Compound; Space group; Theory; Electronic density of states near the Fermi level (within about 0.2 eV) [states/eV per atom]; Spin polarisation near the Fermi level [%]; Highest spin magnetic moment among all atomic sites [μ_B]; measured
ErMn2Ge2; I4/mmm; r2SCAN meta-GGA; 1.440; -79.39; 3.741; ordered moment = 7.7 μB (for Er)